DFT results

SevenNet-l3i5+D3(BJ) (machine-learned potential) gives HgPdF₆ (No. 148) a compression modulus of 34 GPa.

SevenNet-0 (machine-learned potential) predicts that Hf3CrN4 (R-3m) has a compression modulus of 236 GPa.

MACE-MPA-0 (machine-learned potential) gives SnNi₁₄Mn (No. 123) a compression modulus of 188 GPa.

DFT-HSE06 gives Pt₃ReO₆ (No. 65) (remark: doubtful: the cell is unstable against strain in DFT) a compression modulus of 266 GPa.

DFT-HSE06 gives CuV (No. 221) (remark: doubtful: the cell is unstable against strain in DFT) a compression modulus of 175 GPa.

PET-MAD-S 1.6 (machine-learned potential) predicts that Ir₃TiY₂ (No. 123) has a compression modulus of 153 GPa.

AM05 gives BaHSeBr (No. 186) a compression modulus of 16 GPa.

PET-OMat-S (machine-learned potential) gives Mg3Hg2STe4 (R3m) a compression modulus of 36 GPa.

DFT-r2SCAN gives WCs₂O₃ (No. 190) a compression modulus of 22 GPa.

PET-OMAD-S (machine-learned potential) predicts that Zn₄AgAs₃ (No. 166) has a compression modulus of 66 GPa.

PET-OMAD-S (machine-learned potential) predicts that YSc2Hf3N6 (C2/m) has a compression modulus of 225 GPa.

MACE-MPA-0 (machine-learned potential) gives Pt₄Pd₂Co (No. 160) a compression modulus of 219 GPa.